Simulation summary

| formula | case | theory | nearest surface Ru distance from adsorbate N [Å] | N–H bond length in the adsorbate [Å] |
|---|---|---|---|---|
| NH2_ad on the ruthenium (0001) facet already bearing Cp ligands at a surface density of 1.9 nm⁻² | in-plane cell area 1.59 nm² | rev-vdW-DF2 | 2.12 | 1.03 |